We ran r2SCAN on MgNb2Si2 (P4/mbm) and found that its D_calc is 5.52 g/cm³, its cohesive energy E_c is 5.25 eV/atom and its DOS at the Fermi level is 0.589 per eV per atom.
When KSbTe2 (R-3m, no. 166) is calculated with r²SCAN+rVV10, the D_calc is 4.93 g/cm³, the energy above the lowest-energy combination of other phases is -12 meV per atom and the cohesive energy E_c is 2.79 eV/atom.
We ran r²SCAN+rVV10 on Ge2S3 (Cc, no. 9) and found that its D_calc is 3.14 g/cm³ and its cohesive energy E_c is 3.78 eV/atom.
We ran r²SCAN+rVV10 on YAl2AsSe6 (Pm, no. 6) and found that its D_calc is 4.36 g/cm³ and its cohesive energy E_c is 4.15 eV/atom.
We ran HSE06+D3 on Hg2P2Se6 (R-3, no. 148) and found that its D_calc is 6.50 g/cm³. Experiment gives Hg2P2Se6 (monoclinic, C2/c) a density of 6.15 g/cm³ (calculated from X-ray cell).
We ran r2SCAN on SrCdBiH (P3m1, no. 156) and found that its D_calc is 6.75 g/cm³, its energy above the lowest-energy combination of other phases is 10 meV per atom and its cohesive energy E_c is 2.42 eV/atom.
When Ca3PN (R-3c, no. 167) is calculated with r2SCAN, the D_calc is 2.64 g/cm³, the energy above the lowest-energy combination of other phases is 11 meV per atom and the cohesive energy E_c is 4.12 eV/atom.
When LiPt2Al (I4/mmm, no. 139) is calculated with r2SCAN, the D_calc is 13.20 g/cm³, the energy above the lowest-energy combination of other phases is -60 meV per atom, the cohesive energy E_c is 5.15 eV/atom and the DOS at the Fermi level is 0.17 per eV per atom.
We ran r2SCAN on NbMoH4 (P4/mmm, no. 123) and found that its D_calc is 7.18 g/cm³, its energy above the lowest-energy combination of other phases is 21 meV per atom, its cohesive energy E_c is 3.68 eV/atom and its DOS at the Fermi level is 0.28 per eV per atom.
We ran r2SCAN on ScH3 (Pm-3n, no. 223) and found that its D_calc is 2.89 g/cm³ and its energy above the lowest-energy combination of other phases is 96 meV per atom.
When Nb2NF7 (Ima2, no. 46) is calculated with r²SCAN+D4, the D_calc is 3.77 g/cm³ and the energy above the lowest-energy combination of other phases is 35 meV per atom.
We ran r2SCAN on Pd2Sb (I4/mmm) and found that its D_calc is 10.34 g/cm³, its energy above the lowest-energy combination of other phases is 82 meV per atom, its cohesive energy E_c is 3.95 eV/atom and its DOS at the Fermi level is 0.49 per eV per atom. In experiments on Pd2Sb (naldrettite, Cmc21), the density is 10.694 g/cm³ (calculated from X-ray cell).
When SnSb (P-3m1, no. 164) is calculated with r²SCAN+rVV10, the D_calc is 6.92 g/cm³, the energy above the lowest-energy combination of other phases is 15 meV per atom, the cohesive energy E_c is 3.13 eV/atom and the DOS at the Fermi level is 0.38 per eV per atom. In the lab, SnSb (phase not stated) shows a density of 6.94 g/cm³.
We ran r2SCAN on CaTc2P2 (I4/mmm, no. 139) and found that its D_calc is 5.98 g/cm³, its energy above the lowest-energy combination of other phases is -34 meV per atom, its cohesive energy E_c is 5.13 eV/atom and its DOS at the Fermi level is 0.64 per eV per atom.
When CaHf2TiN4 (R-3m, no. 166) is calculated with r2SCAN, the D_calc is 8.87 g/cm³, the energy above the lowest-energy combination of other phases is 25 meV per atom, the cohesive energy E_c is 6.68 eV/atom and the DOS at the Fermi level is 0.25 per eV per atom.
We ran r²SCAN+rVV10 on defect chalcopyrite HgAl2Se4 (I-4, no. 82) and found that its D_calc is 5.30 g/cm³, its energy above the lowest-energy combination of other phases is -33 meV per atom and its cohesive energy E_c is 3.53 eV/atom. As measured, HgAl2Se4 (spinel, Fd-3m) has a density of 6.06 g/cm³ (metastable high-pressure phase, X-ray density).
When CaRe2O8 (C2/m) is calculated with r2SCAN, the D_calc is 4.39 g/cm³ and the cohesive energy E_c is 5.79 eV/atom. In experiments on CaRe2O8 (phase not stated), the density is 4.94 g/cm³.
When CsGa7 (R-3m, no. 166) is calculated with r2SCAN, the D_calc is 5.60 g/cm³, the energy above the lowest-energy combination of other phases is -45 meV per atom, the cohesive energy E_c is 2.73 eV/atom and the DOS at the Fermi level is 0.20 per eV per atom.
We ran r2SCAN on Al2Te3 (Cc) and found that its D_calc is 4.46 g/cm³ and its cohesive energy E_c is 3.35 eV/atom. In experiments on Al2Te3 (phase not stated), the density is 4.54 g/cm³ and the cohesive energy is 3.36 eV per atom (heats of formation).
When AgReO4 (I41/a) is calculated with r²SCAN+rVV10, the D_calc is 7.36 g/cm³, the energy above the lowest-energy combination of other phases is -151 meV per atom and the cohesive energy E_c is 5.19 eV/atom. In experiments on it, the density is 6.933 g/cm³.
We ran r²SCAN+D4 on GaGe2Te (P-3m1, no. 164) and found that its D_calc is 5.37 g/cm³ and its energy above the lowest-energy combination of other phases is 0 meV per atom.
We ran r²SCAN+rVV10 on Cs3InP2 (C2/m) and found that its D_calc is 3.59 g/cm³, its energy above the lowest-energy combination of other phases is 89 meV per atom and its cohesive energy E_c is 2.47 eV/atom.
We ran LDA on Na3NiGe3 (Cmcm, no. 63) and found that its D_calc is 3.90 g/cm³ and its DOS at the Fermi level is 0.25 per eV per atom.
When ThB2 (P6/mmm, no. 191) is calculated with r2SCAN, the D_calc is 10.30 g/cm³, the energy above the lowest-energy combination of other phases is 56 meV per atom, the cohesive energy E_c is 6.57 eV/atom and the DOS at the Fermi level is 0.23 per eV per atom.